crystal & case & theory & remark & conduction-electron optical mass m_opt [m_e] & bare plasma frequency ω_p [eV] \\
\hline
BAs (F-43m) with Sn on 6.25% of the B sites (2.3×10²¹ cm⁻³) & periodic array of neutral dopants, at the undoped r2SCAN lattice, no spin-orbit coupling & LAK on r2SCAN geometries & the same calculation in HSE06 missed its lab check & 0.427 & 2.72 \\
iodine-doped SnO2 (space group P42/mnm) with 2.08% of the oxygen substituted (1.1×10²¹ dopant atoms/cm³) & periodic neutral doping, host r2SCAN lattice, single mirror plane at the site, without spin-orbit coupling & HSE06 on r2SCAN geometries & this method missed its lab check; another form is close in energy, and other methods may prefer it & 0.379 & 2.05 \\
Al-doped cubic ZnS (F-43m) with 3.12% of the Zn sites substituted (8.0×10²⁰ cm⁻³) & regularly spaced neutral dopants, constrained to the pristine r2SCAN cell, no SO coupling & LAK on r2SCAN geometries & the same calculation in HSE06 missed its lab check; the sampled k-points may miss some valleys & 0.470 & 1.53 \\
Zn2SnO4 (P4122), with 12.5% of Zn replaced by Mo (3.1 × 10^21 cm^-3) & r2SCAN cell dimensions of the dopant-free crystal, periodic neutral dopants on 6-coordinate sites with O ligands, spin-orbit effects excluded & HSE06 on r2SCAN geometries & this method missed its lab check & 0.600 & 2.66 \\
cubic SrTiO3 (Pm-3m) with Cl on 4.17% of the O sites (2.1×10²¹ cm⁻³) & periodic array of neutral dopants, at the undoped r2SCAN lattice, no spin-orbit coupling & TASK on r2SCAN geometries & the same calculation in HSE06 missed its lab check; forms that distort the whole host were lower & 0.798 & 1.90 \\
MgZnO2 (Pmc21) with In on 12.5% of the Zn sites (2.6×10²¹ cm⁻³) & ordered alloy, periodic array of neutral dopants, at the undoped r2SCAN lattice, no spin-orbit coupling & r2SCAN & the same calculation in HSE06 missed its lab check & 0.623 & 2.42 \\
wurtzite CdS (P63mc) with Al on 6.25% of the Cd sites (1.2×10²¹ cm⁻³) & periodic array of neutral dopants, at the undoped r2SCAN+rVV10 lattice, no spin-orbit coupling & LAK on r2SCAN geometries & the same calculation in HSE06 missed its lab check & 0.521 & 1.82 \\